First-principles data

We ran r²SCAN on MnHC<sub>2</sub>O<sub>3</sub> (P2<sub>1</sub>/c, monoclinic) and found that its m<sub>e</sub>* is 4.00 m0.
We ran r²SCAN on Cr<sub>6</sub>PdS<sub>8</sub> (R-3, rhombohedral) and found that its avg. spin mag. moment per Cr (own + induced) is 2.78 Bohr magnetons.